Ti5TaC5 in C2/m | DFT-r2SCAN | Vzz at the Ta nucleus: 3.17 ×10²¹ V/m² | asymmetry parameter η of the Ta EFG tensor: 0.18 | Ta quadrupolar coupling magnitude: 243 MHz | Ta NQR frequency ν_NQR (highest line): 52.0 MHz